Computed values

Formula, System, Functional, Remark, Result
sapphire (Al₂O₃), "substitutional As on the Al site, charge +1, spin 1/2, about C3 symmetry, nucleus: O with 3 Al at 1.87 to 1.99 Å and 1 As at 1.93 Å, 1.93 Å from the atom with the most spin, mean of 3 alike", PBEsol on HSE06 geometries, this charge is never the stable one, ¹⁷O hyperfine coupling (A_xx + A_yy + A_zz)/3 -89.5 MHz; ¹⁷O axial hyperfine parameter b with A∥ = a + 2b -22.0 MHz; C_Q(¹⁷O) -4.04 MHz; site spin magnetisation (Voronoi-cell integration) 0.131 electrons
alpha-quartz SiO₂, "substitutional N on the O site paired with substitutional B on the Si site, charge +1, spin 1/2, about C1 symmetry, nucleus: O with 2 Si at 1.59 to 1.62 Å, 3.57 Å from the atom with the most spin", r2SCAN on HSE06 geometries, in a test radical the isotropic part was over 25% off the all-electron value, ¹⁷O hyperfine coupling (A_xx + A_yy + A_zz)/3 -3.33 MHz; ¹⁷O axial hyperfine parameter b with A∥ = a + 2b -3.63 MHz